First-principles data

crystal, space group, system, observed, functional, remark, result
InSe, -, sheet, -, PET-MAD-S 1.6+D3(BJ) (machine-learned potential), -, formation energy per atom -0.61 eV per atom
InSn, "P3m1, #156", 4 + 4 superlattice, -, r2SCAN meta-GGA, -, electronic density of states near the Fermi level (within about 0.4 eV) 0.496 states/eV per atom
In₃AlAs₂P₂, "Cm, #8", 2 + 2 superlattice, -, GGA-PBEsol, -, ρ 4.779 g/cc; average nearest-neighbor distance 2.487 Å; a-axis lattice constant 13.76 Å; lattice constant b 4.153 Å; cell parameter along the c axis 7.204 Å; β (conventional cell) 100.1 degrees
V₄C₂AsP, "P6̄m2, #187", 1 + 1 superlattice, -, MS2, -, electronic density of states near the Fermi level (within about 0.4 eV) 0.489 states/eV per atom
Pt6SbAs, I4mm, 1 + 1 superlattice, -, GGA-PBEsol, -, electronic density of states near the Fermi level (within about 0.4 eV) 0.469 states/eV per atom
TiW₂VC₂, "Pm, #6", -, -, GGA-PBEsol, -, electronic density of states near the Fermi level (within about 0.4 eV) 0.440 states/eV per atom
AlGaAsSb, "Pm, #6", 1 + 1 superlattice, -, AM05, -, calculated band gap 0.00 eV
YAl₂Si₂, "P3̄m1, #164", -, -, GGA-PBEsol, -, electronic density of states near the Fermi level (within about 0.4 eV) 0.301 states/eV per atom
LiLaCdSb₂, "Pmmm, #47", -, -, GGA-PBEsol, -, formation energy per atom -0.61 eV per atom
ScTaRuFe, "P4mm, #99", -, -, SevenNet-l3i5 (machine-learned potential), -, V/N 15.5 Å^3/atom
MoS₂ (moly disulfide), -, "2D sheet, two layers, turned 180°, S over a hollow", -, HSE06 hybrid DFT, -, calculated band gap 1.82 eV
SbAsS₂I₂, "Pmc2₁, #26", 2 + 2 superlattice, -, r2SCAN+D3(BJ), -, ρ 4.926 g/cc; average nearest-neighbor distance 2.585 Å; a-axis lattice constant 3.970 Å; lattice constant b 10.14 Å; cell parameter along the c axis 8.620 Å; average distance from Sb to its 3 nearest neighbors 2.611 Å
fcc platinum, -, -, plasma energy = 5.1 eV, GGA-PBE, -, free-carrier plasma energy averaged over all directions 8.475 eV; ⟨ρλ⟩ (orientational average) 3.599 10⁻¹⁶ Ω m²
InGa₂N₂Sb, "Imm2, #44", -, -, MACE-MPA-0 (machine-learned potential), -, V/N 17.4 Å^3/atom
La3Lu, Imm2, -, -, MACE-MPA-0 (machine-learned potential), -, V/N 35.1 Å^3/atom
RuOs, P-6m2, 3 + 3 superlattice, -, GGA-PBEsol, -, V/N 13.6 Å^3/atom
FeRuCo₃Ni₃, "Pmm2, #25", 2 + 2 superlattice, -, PET-OMat-S (machine-learned potential), -, compression modulus 175 GPa
Co2PdPtNi2, P3m1, 2 + 2 superlattice, -, PET-OMat-S (machine-learned potential), -, V/N 12.7 Å^3/atom
SnBiSbTe₄, -, 2D sheet, -, HSEsol, "doubtful: the step to a band edge, which was taken from another method's bands, may not hold here", ionisation energy 5.43 eV
InGaSSe, -, "2D sheet, two layers, parallel, Se over S", -, r2SCAN+D3(BJ), -, a-axis lattice constant 3.801 Å; average nearest-neighbor distance 2.490 Å; thickness excluding van der Waals radii 13.73 Å; vertical separation of the two layer centers 8.761 Å
PbSe (lead monoselenide), -, "2D sheet, two layers, parallel, Pb over Se", -, DFT-LDA, doubtful, ionisation energy 6.36 eV
YScIn, P3m1, 4 + 4 superlattice, -, GGA-PBE, -, formation energy per atom -0.38 eV per atom
SnZnSe₂, -, 2D sheet, -, HSE03, doubtful, ionisation energy 6.61 eV
SbGaSe₂Te, -, "2D sheet, two layers, turned 180°, Se over Se", -, PBE+D3(BJ), doubtful, E_vac − EF 4.22 eV
ordered NiGe₀.₅Si₀.₅, "Pmm2, #25", -, -, PW91, -, electronic density of states near the Fermi level (within about 0.4 eV) 0.317 states/eV per atom
WSe₂ (tungsten(IV) selenide), -, "2D sheet, two layers, parallel, Se over W", -, GGA-PBE, doubtful, electron affinity 3.56 eV
HfPdCdZn, "Pmmm, #47", -, -, GGA-PBEsol, -, formation energy per atom -0.27 eV per atom
NiB, Pnma, -, -, WC, -, electronic density of states near the Fermi level (within about 0.4 eV) 0.408 states/eV per atom
PbHgTe₂, -, "2D sheet, two layers, turned 180°, Te over Te", -, DFT-LDA, doubtful, electron affinity 4.99 eV
HfNbO₄, "P2₁, #4", -, -, GGA-PBE, -, average distance from Nb to its 7 nearest neighbors 2.127 Å
Zr₂TaNbC₂N₂, "Pc, #7", 2 + 2 superlattice, -, GGA-PBE, -, calculated band gap 0.00 eV
Cd₂Hg₂Zn₂Se₃S₃, "Pc, #7", 2 + 2 superlattice, -, Stillinger-Weber (force field), -, VRH shear modulus G 29.21 GPa; E_VRH 76.26 GPa